We ran r2SCAN+rVV10 on the reaction O-AlMe2* + H2O + H2O → O-AlMe(OH)* + CH4 + H2O (co-reactant's ligand exchange; following O-H* + AlMe3 → O-AlMe2* + CH4; the grafted Al is bonded to one O and one OH of the surface) on alpha-cristobalite SiO₂ (101) surface, single silanol coverage 4.9 /nm² (in-plane supercell area 1.63 nm²) (remark: other bonds change too) and found that its ZPE correction to the activation barrier, relative to the adsorbed state is -0.06 eV and its zero-point correction to the co-adsorption energy of both molecules before reaction is 0.15 eV.
When the reaction Al (second layer) + Si (top layer) → Al (top layer) + Si (second layer) (direct exchange between the top two layers; the two bonded atoms swap places directly, with no adatom or vacancy to help) on biaxially strained (−3.0%) clean Si(001)-(2×1) (in-plane supercell area 2.22 nm²) is calculated with r2SCAN+rVV10 (remark: its electronic state is in doubt; the reference surface relaxed to a lower form), the ZPE correction to Ea is -0.05 eV.
When the reaction Si-H* + AlMe2(OiPr) → Si-AlMe(OiPr)* + CH4 (ligand exchange on a hydrogen-ended surface) on H-passivated Si(100)-(2×1), each dimer atom bonded to one H (in-plane supercell area 1.18 nm²) is calculated with r2SCAN+rVV10, the ZPE correction to the activation barrier, relative to the adsorbed state is -0.03 eV, the ZPE correction to the transition state energy, referenced to the separated reactants is -0.01 eV, the ZPE contribution to the adsorption energy of the precursor state before reaction is 0.02 eV and the zero-point correction to ΔE_rxn, from the separated reactants to the separated products is 0.07 eV.
We ran r2SCAN+rVV10 on the reaction SiMe3(NMe2) → SiMe3* + NMe2* (dissociative adsorption) on clean (101̄0) surface of AlN (in-plane supercell area 0.93 nm²) and found that its ZPE correction to the activation barrier, relative to the adsorbed state is -0.03 eV, its ZPE correction to the transition state energy, referenced to the separated reactants is -0.03 eV, its ZPE contribution to the adsorption energy of the precursor state before reaction is -0.01 eV and its change in zero-point energy from the separated reactants to the product is -0.02 eV.
When the reaction Te (adatom) + Si (top layer) → Te (top layer) + Si (adatom) (an adatom's exchange into the top layer) on biaxially strained (+3.0%) clean Si(001)-(2×1) (in-plane supercell area 2.51 nm²) is calculated with r2SCAN+rVV10 (remark: a bare dimer is flat rather than buckled in some state; its electronic state is in doubt; on this stretched face a flat dimer may be lower), the zero-point vibrational correction to Ea, from the start of the path is -0.04 eV.
We ran r2SCAN+rVV10 on the etch step *NbCl + *Cl → NbCl2(g) (the Nb is an adatom, and takes Cl from the terrace) on Nb(110) + 0.8 Cl nm⁻² (terrace) (1.23 nm² slab cell) and found that its ZPVE correction to the reaction barrier is -0.01 eV.
When the reaction GeH2(g) + Cl* → GeH2Cl* (insertion in a surface bond) at a surface Ge atom next to Ge on Si(001)-(2×1):Cl (in-plane supercell area 2.36 nm²) is calculated with r2SCAN+rVV10, the ZPE correction to the activation barrier, relative to the adsorbed state is -0.01 eV, the ZPE correction to the transition state energy, referenced to the separated reactants is 0.10 eV, the ZPE contribution to the adsorption energy of the precursor state before reaction is 0.11 eV and the change in zero-point energy from the separated reactants to the product is 0.16 eV.
When the etch step *Re + *Br → ReBr(g) (the Re is an adatom, and takes Br from the terrace) on Re(0001) with 1.0 Br per nm² on its terrace (1.05 nm² cell) is calculated with r2SCAN+rVV10, the ZPVE correction to the reaction barrier is -0.01 eV.
We ran r2SCAN+rVV10 on the reaction Sn (adatom) + Al (top layer) → Sn (top layer) + Al (adatom) (an adatom's exchange into the top layer) on AlAs(110) surface without adsorbates (in-plane supercell area 1.36 nm²) (remark: a structure isn't fully relaxed) and found that its ZPE correction to Ea is -0.02 eV.
When the reaction Al(CH3)3(g) + H* → Al(CH3)2* + CH4(g) (exchange with a surface group; the molecule's C atom bonds to the surface group's H atom, and the rest of the molecule stays on the surface) at a surface P atom on H-terminated InP(001)-(2×2) (one hydrogen bonded to each dimer, in-plane cell area 1.39 nm²) is calculated with r2SCAN+rVV10, the ZPE correction to the activation barrier, relative to the adsorbed state is -0.05 eV, the ZPE correction to the transition state energy, referenced to the separated reactants is -0.01 eV, the ZPE contribution to the adsorption energy of the precursor state before reaction is 0.04 eV and the zero-point correction to ΔE_rxn, from the separated reactants to the separated products is 0.08 eV.
When the reaction H2S(g) → SH* + H* (dissociative adsorption) at the two atoms of one dimer (bare Ge and bare Ge) on otherwise H-passivated Ge(001)-2×1 surface (in-plane supercell area 2.56 nm²) is calculated with r2SCAN+rVV10, the ZPE correction to the activation barrier, relative to the adsorbed state is -0.09 eV, the ZPE correction to the transition state energy, referenced to the separated reactants is -0.02 eV, the ZPE contribution to the adsorption energy of the precursor state before reaction is 0.07 eV and the change in zero-point energy from the separated reactants to the product is 0.05 eV.
We ran r2SCAN+rVV10 on the etch step *TaCl3 + *Cl → TaCl4(g) (the Ta is an adatom, and takes Cl from the terrace) on Ta(110) + 4.9 Cl nm⁻² (terrace) (1.23 nm² slab cell) and found that its ZPVE correction to the reaction barrier is -0.01 eV.